First-principles data

With r2SCAN+rVV10, we obtain for a Si dangling bond (backed by two Si and one Ge, a centre of the Pb family) near the interface of SiO₂ on Si₀.₅Ge₀.₅(001) strained to the silicon lattice (0.9 Å into the Si0.5Ge0.5 from interface 1, total charge 0, reaction: Si• + HF → Si-F + H) (remark: one path at one site in one model; the released atom ends up bonded, not free; an end point may not be fully relaxed; more than one step, with one saddle converged; not checked against measurements) an energy of the transition state relative to the neutral dangling bond alone and HF in the gas of 0.85 eV.